[r2SCAN] Sr2Ca2As2O in #35, (100) plane strained biaxially by +1%: volume per atom = 25.6 Å³/atom
[PBE] Ba3ZrTi2O9 in Pmm2, +1.2% biaxial strain in the (001) plane: computed direct band gap = 2.487 eV